Calculated properties

With r2SCAN shifted to the HSE06 gap, we obtain for Cu3Al2(SeO3)6 (space group P21/c) a refractive index at long wavelengths of 1.90, an electronic permittivity of 3.61, a refractive index at 589 nm of 1.95, a birefringence at long wavelengths of 0.056, a birefringence at 589 nm of 0.047 and a Abbe number of 20.